Calculated properties

Crystal & Symmetry & Case & Functional & Result \\
\hline
PtNi2 & P21/m & (010) surface, 6.7 Å film & PBEsol & γ$_{surf}$ 2.81 J/m^2 \\
scheelite SrWO4 & I41/a & (001) surface, 11.8 Å film & HSE06@PBE & ionization potential (IP) 8.39 eV \\